crystal & case & functional & remark & ionization energy [eV] \\
\hline
HfSSe & two-dimensional structure, +0.8% uniaxial strain along a shortest lattice vector & SCAN & - & 6.0 \\
tungsten molybdenum sulfide (WMoS$_4$) & two-dimensional structure & DFT-PBE & - & 5.9 \\
Zr2S3Se & sheet, +0.8% biaxial strain in its plane & DFT-PBEsol & - & 6.7 \\
MoSeTe & two-dimensional structure, +2.4% biaxial strain in its plane & DFT-PBE & - & 5.1 \\
BiScSb$_2$S$_6$ & two-dimensional structure & DFT-r2SCAN & doubtful & 6.4 \\
SnGeSb$_4$Te$_8$ & two-dimensional structure & DFT-HSE06 & doubtful: the k-points may have missed a band edge, or a crossing of bands & 5.3 \\
Bi$_2$Te$_3$ (dibismuth tritelluride) & two-dimensional structure & DFT-PBE & - & 5.4 \\
PbO (plumbous oxide) & two-dimensional structure & DFT-PBEsol & - & 4.7 \\
Bi$_2$Sb$_2$Te$_3$Se$_3$ & two-dimensional structure, -0.8% biaxial strain in its plane & DFT-PBE & - & 5.2 \\
CdI$_2$ (cadmium diiodide) & two-dimensional structure & DFT-PBEsol & - & 6.3 \\
BiSbTe$_3$ & two-dimensional structure & HSEsol & doubtful & 5.4 \\
TiHfS$_2$Se$_2$ & two-dimensional structure & PW91 & - & 5.6 \\
hafnium zirconium titanium sulfide (Hf$_2$ZrTiS$_8$) & two-dimensional structure & rVV10 & - & 6.4 \\
Ge$_2$Bi$_3$SbTe$_8$ & two-dimensional structure & DFT-r2SCAN & - & 5.2 \\
Sn3GeSe4 & sheet & DFT-PBE & doubtful & 4.5 \\
ScSbSeTe$_2$ & two-dimensional structure, +1% biaxial strain in its plane & DFT (LDA) & doubtful & 5.2 \\